Calculated properties

When tetragonal AlInP$_{2}$(100) [zincblende (110)]/tetragonal AgInS$_{2}$(110) is calculated with r2SCAN+rVV10, the separation work is 1.71 J m⁻², the minimum distance across the interface is 2.28 Å and the interfacial dipole is 0.00 eV. We ran r2SCAN+rVV10 on antifluorite Ir$_{2}$P(110)/hexagonal AlN(11$\bar{2}$0) (remark: this method failed a lab check: work of separation) and found that its separation work is 2.40 J m⁻². We ran r2SCAN+rVV10 on monoclinic GaTe(20$\bar{1}$)/orthorhombic Ba$_{3}$P$_{4}$(110) and found that its separation work is 0.31 J m⁻², its minimum interfacial distance is 3.52 Å and its interfacial dipole is 0.63 eV. When a film of NiAl(110) on Mo-terminated MoB$_{2}$(0001) (rhombohedral MoB$_{2}$ type) is calculated with r2SCAN+rVV10, the ideal work of separation (W$_{sep}$) is 4.13 J m⁻², the min(W$_{sep}$, 2γ_metal) is 4.00 J m⁻², the equilibrium wetting angle θ$_{eq}$ is 0 degrees and the interfacial spacing d is 2.20 Å. When fluorite-type NiSi$_{2}$(110)/tetragonal Nb$_{5}$Te$_{4}$(110) is calculated with r2SCAN+rVV10, the separation work is 1.10 J m⁻², the minimum interfacial distance is 2.54 Å and the ΔΦ (NiSi$_{2}$ relative to Nb$_{5}$Te$_{4}$) is 0.80 eV. We ran r2SCAN+rVV10 on P42/mnm MgF2(100) on I-42d CdSnAs2(101) and found that its separation work is 0.26 J m⁻², its minimum interfacial distance is 2.45 Å and its interfacial dipole is 0.36 eV. We ran r2SCAN+rVV10 on P-3m1 Mg3Sb2(0001) on Fm-3m ScN(100) and found that its separation work is 0.95 J m⁻², its minimum interfacial distance is 2.12 Å and its interfacial dipole is -0.01 eV. When TiO$_{2}$(112) (I4$_{1}$/amd)/cubic Si(100) is calculated with r2SCAN+rVV10, the separation work is 1.38 J m⁻², the minimum interfacial distance is 1.70 Å and the interfacial dipole is 0.13 eV.